DFT results

rutile SnO2 (space group #136), vacancy–Ta defect pair (Va(Sn)–Ta(Sn)), charge state -3
functional: r2SCAN
remark: such values missed their lab check, which had only other elements
average change in tin 3d binding energy from its perfect-crystal value for 2 atoms 4.5 Å from the defect center (initial-state approximation): -1.08 eV
tin 3d initial-state core-level shift (CLS) in binding energy with respect to the pristine crystal, for the one atom with the lower value among 2 inequivalent types 4.6 Å from the center of the defect: -1.64 eV
initial-state Sn 3d core-level binding energy shift relative to the pristine crystal for an atom 4.6 Å from the defect center (higher value of 2 inequivalent site types at that distance): -1.14 eV
ΔEB(Sn 3d) w.r.t. perfect bulk (initial-state approx., 1 atom, 4.9 Å from defect center): -0.77 eV

α-SnO, vacancy–vacancy defect pair (Va(O)–Va(O)), charge state 0
functional: r2SCAN
remark: such values missed their lab check, which had only other elements
average change in tin 3d binding energy from its perfect-crystal value for 2 atoms 1.6 Å from the defect center (initial-state approximation): -0.20 eV
average change in tin 3d binding energy from its perfect-crystal value for 4 atoms 3.2 Å from the defect center (initial-state approximation): 0.09 eV